First-principles data

| Formula | Case | Functional | Remark | Result |
|---|---|---|---|---|
| initially bare amorphous HfO2, then modified (added HCl: 0.8 per nm²) | recoil ejection of HfCl from the surface, kick along the outward normal to the group HfCl as a whole, which has 5 Hf-O bonds to the surface and whose Hf lies 2.21 Å below the highest atom, 1.19 nm² cell at 0 K, one trajectory after a recoil of 25.37 eV, the departing fragment being the kicked atoms with any ligands that hung on them, less any that have broken away | r2SCAN molecular dynamics | may be off, as the trajectory didn't conserve energy well; a learned potential made the glass | magnetic moment within the departing fragment's atomic spheres at 11.8 fs 0.00 μ_B; magnetic moment within the departing fragment's atomic spheres at 22.3 fs 0.00 μ_B; magnetic moment within the departing fragment's atomic spheres at 34.3 fs 0.00 μ_B; magnetic moment within the departing fragment's atomic spheres at 47.8 fs 0.00 μ_B; magnetic moment within the departing fragment's atomic spheres at 62.8 fs 0.00 μ_B; magnetic moment within the departing fragment's atomic spheres at 80.8 fs 0.00 μ_B |
| initially adsorbate-free Al(110) slab with Br added at an areal density of 6.7 nm⁻² | recoil ejection of Al from the surface, kick along the outward normal to the Al atom, which has 7 Al-Al and 2 Al-Br bonds to the surface and lies 2.24 Å below the highest atom, 0.90 nm² cell at 0 K, one trajectory after a recoil of 9.541 eV, the departing fragment being the kicked atoms with any ligands that hung on them, less any that have broken away | r2SCAN molecular dynamics | - | magnetic moment within the departing fragment's atomic spheres at 6.6 fs 0.00 μ_B; magnetic moment within the departing fragment's atomic spheres at 13.85 fs 0.00 μ_B; magnetic moment within the departing fragment's atomic spheres at 21.97 fs 0.00 μ_B; magnetic moment within the departing fragment's atomic spheres at 44 fs 0.14 μ_B; magnetic moment within the departing fragment's atomic spheres at 149.56 fs 0.00 μ_B; magnetic moment within the departing fragment's atomic spheres at 211.89 fs 0.00 μ_B |
| initially adsorbate-free Cu(111) slab with H added at an areal density of 13.7 nm⁻² | recoil ejection of CuH from the surface, recoil of 5.716 eV along the outward normal given to the entire CuH group with the ligands it shares with neighbours, 9 Cu–Cu, 2 Cu–H and 2 H–Cu bonds to the surface, Cu 0.79 Å beneath the top atom, cell area 0.66 nm², 0 K, one trajectory, leaving fragment counted as the kicked atoms and ligands that stayed on, excluding any that detached | r2SCAN molecular dynamics | - | magnetic moment within the departing fragment's atomic spheres at 13.95 fs 0.00 μ_B; magnetic moment within the departing fragment's atomic spheres at 26.97 fs 0.00 μ_B; magnetic moment within the departing fragment's atomic spheres at 40.17 fs 0.00 μ_B; magnetic moment within the departing fragment's atomic spheres at 55.57 fs 0.00 μ_B; magnetic moment within the departing fragment's atomic spheres at 73.17 fs 0.00 μ_B; magnetic moment within the departing fragment's atomic spheres at 99.57 fs 0.00 μ_B |
| α-Al₂O₃(0001), clean to start with, with oxygen replaced by 2 chlorine atoms at 2.9 per nm² | recoil ejection of AlCl from the surface, kick along the outward normal to the group fragment of 1 Al and 1 Cl as a whole, which has 2 Al-O and 2 Al-Cl bonds to the surface and whose Al lies 1.64 Å below the highest atom, 1.37 nm² cell at 0 K, one trajectory after a recoil of 9.496 eV, the departing fragment being the kicked atoms with any ligands that hung on them, less any that have broken away | r2SCAN molecular dynamics | may be off, as the trajectory didn't conserve energy well | magnetic moment within the departing fragment's atomic spheres at 104.2 fs 0.00 μ_B; magnetic moment within the departing fragment's atomic spheres at 127.23 fs 0.00 μ_B; magnetic moment within the departing fragment's atomic spheres at 149.17 fs 0.00 μ_B |
| Si(111), with one H on each top Si atom, then modified (added HCl: 5.2 per nm²) | recoil ejection of SiCl3 from the surface, kick along the outward normal to the group SiCl3 as a whole, which has 1 Si-Si bond to the surface and whose Si lies 1.72 Å below the highest atom, 1.15 nm² cell at 0 K, one trajectory after a recoil of 6.102 eV, the departing fragment being the kicked atoms with any ligands that hung on them, less any that have broken away | r2SCAN molecular dynamics | - | magnetic moment within the departing fragment's atomic spheres at 18.39 fs 0.00 μ_B; magnetic moment within the departing fragment's atomic spheres at 35.99 fs 0.00 μ_B; magnetic moment within the departing fragment's atomic spheres at 55.79 fs 0.00 μ_B; magnetic moment within the departing fragment's atomic spheres at 77.79 fs 0.00 μ_B; magnetic moment within the departing fragment's atomic spheres at 104.19 fs 0.00 μ_B; magnetic moment within the departing fragment's atomic spheres at 137.19 fs 0.00 μ_B |
| (0001) face of α-quartz SiO₂, 9.7 geminal silanols per nm², modified by replacing OH with Cl (0.7 per nm²) | recoil ejection of SiCl(OH) from the surface, centre-of-mass kick of 21.83 eV on SiCl(OH) along the outward normal, anchored by 2 Si-O bonds, Si 1.60 Å under the highest atom, 1.44 nm² cell, 0 K, one trajectory, fragment defined as the kicked atoms plus attached ligands, excluding any that came off | r2SCAN molecular dynamics | - | magnetic moment within the departing fragment's atomic spheres at 91.42 fs 0.26 μ_B |
| initially bare W(110), then modified (added H: 3.5 per nm²) | recoil ejection of WH from the surface, kick along the outward normal to the group WH as a whole with ligands that it shared with its neighbours, which has 10 W-W and 2 H-W bonds to the surface and whose W lies 1.06 Å below the highest atom, 0.85 nm² cell at 0 K, one trajectory after a recoil of 10.88 eV, the departing fragment being the kicked atoms with any ligands that hung on them, less any that have broken away | r2SCAN molecular dynamics | - | magnetic moment within the departing fragment's atomic spheres at 174.62 fs 4.38 μ_B; magnetic moment within the departing fragment's atomic spheres at 234.34 fs 4.50 μ_B; magnetic moment within the departing fragment's atomic spheres at 305.45 fs 4.54 μ_B |